[DFT (r2SCAN)] CuAgHgSnTe4 (space group I-4), +2.25% biaxial strain in the (001) plane, other dimensions held: mean NN distance = 2.701 angstrom, shortest Te–neighbor distance in the first coordination shell = 2.606 angstrom, longest Te–X distance (X = first-shell neighbor) = 2.919 angstrom
[DFT (r2SCAN)] CaMn2O5 (space group Pmmn), +3% uniaxial strain along [001], other dimensions held: mean NN distance = 1.890 angstrom, shortest O–neighbor distance in the first coordination shell = 1.749 angstrom, longest O–X distance (X = first-shell neighbor) = 1.929 angstrom
[DFT (r2SCAN)] Sr2RhCdN (space group P4/mmm), +2% uniaxial strain along [001], other dimensions held: mean NN distance = 2.546 angstrom, shortest Rh–neighbor distance in the first coordination shell = 1.951 angstrom, longest Rh–X distance (X = first-shell neighbor) = 1.951 angstrom
[hybrid DFT (HSE06)] GeAs2O7 (space group P63/m), on the lattice of SiAs2O7: mean NN distance = 1.690 angstrom, mean distance between the germanium site and the 6 closest atoms = 1.861 angstrom
[r2SCAN+D3(BJ)] TiW2S8 (space group P-3m1), on the lattice of HfW2S8: mean NN distance = 2.203 angstrom, mean distance between the titanium site and the 6 closest atoms = 2.431 angstrom
[DFT (r2SCAN)] RhCo2Ir2Al5 (space group P4/mmm), on the lattice of RhCo2Ni2Al5: mean NN distance = 2.467 angstrom, mean distance between the iridium site and the 8 closest atoms = 2.536 angstrom
[DFT (r2SCAN)] MgHg5Te6 (space group P3m1), +1.5% uniaxial strain along [11-20], other dimensions held: mean NN distance = 2.848 angstrom, shortest Mg–neighbor distance in the first coordination shell = 2.820 angstrom, longest Mg–X distance (X = first-shell neighbor) = 2.827 angstrom
[DFT (PBEsol)] MnCrP2 (space group P63/mmc), on the lattice of MnWP2: mean NN distance = 2.369 angstrom, mean distance between the chromium site and the 6 closest atoms = 2.369 angstrom